First-principles data

Sr2ScSbO6 in P21/c, (010) surface, 5.7 Å film by HSE -> computed electronic band gap 4.02 eV
Sr4Ag4TeS3Br4 in I4mm, no. 107 by GGA-PBEsol -> computed electronic band gap 0.80 eV
(110) L21 ScCu2Ga surface, 10.8 Å thick film by HSE -> computed electronic band gap 0.00 eV
CaNi2P4 in Fddd, (010) surface, 9.2 Å film by r²SCAN -> computed electronic band gap 0.00 eV
VInO3 in R3c, no. 161 by GGA-PBEsol -> computed electronic band gap 0.00 eV
ScPd2Cu, (100)-oriented film, film thickness ca. 10 Å, Miller indices {110} in the underlying tetragonal lattice, Mn substitution at the outermost Cu positions by HSE -> computed electronic band gap 0.00 eV
Co2PdNi6 in C2/m, no. 12 by HSE -> computed electronic band gap 0.00 eV
LaIr2B2C in I4/mmm, (100) surface, 3.8 Å film by vdW-DF-cx -> computed electronic band gap 0.00 eV
NbPd3 in P63/mmc, no. 194 by HSE -> computed electronic band gap 0.00 eV
(11-20) GaAl3P2As2 surface in P3m1, no. 156, 9.8 Å thick film by HISS -> computed electronic band gap 2.44 eV
(100) Cs2IrFCl5 surface in I4mm, no. 107, 7.1 Å thick film by r²SCAN+D3(BJ) -> computed electronic band gap 0.35 eV
Sc2CoSi2 in P4/mbm, (100) surface, 6.1 Å film by HSE -> computed electronic band gap 0.00 eV
ordered Zn0.25Mg0.75S in Fmm2, no. 42 by evGW0@PBEsol -> computed electronic band gap 4.74 eV
Lu3InS2O4 in P1, no. 1 by r²SCAN -> computed electronic band gap 2.98 eV
Rb3LuSc2Po6 in C2/m, no. 12 by HSE -> computed electronic band gap 1.50 eV
NbNi2 in Cmcm, (001) surface, 11.0 Å film by GGA-PBEsol -> computed electronic band gap 0.00 eV
InAl2Ga3Te3Se3 in Cm, no. 8 by M08-SO -> computed electronic band gap 3.57 eV
YIr2P2 in P4/nmm, (100) surface, 8.2 Å film by HSE -> computed electronic band gap 0.00 eV
CaMn2Bi2 in P21/m, (010) surface, 4.0 Å film by DFT-LDA (remark: not the ground state) -> computed electronic band gap 0.00 eV
Mo2ReSe6 in Cm by WC -> computed electronic band gap 0.00 eV
Na3SeH in Pm-3m, no. 221 by OFR2 -> computed electronic band gap 3.27 eV
Ti5Ge in Cmmm, (100) surface, 3.9 Å film by r²SCAN+SOC -> computed electronic band gap 0.00 eV
(100) Ag2AuVS4 surface in I-42m, no. 121, 11.1 Å thick film by HSEsol+SOC -> computed electronic band gap 1.10 eV
(110) VCo2Ga surface in Fm-3m, no. 225, 8.0 Å thick film by GGA-PBEsol -> computed electronic band gap 0.00 eV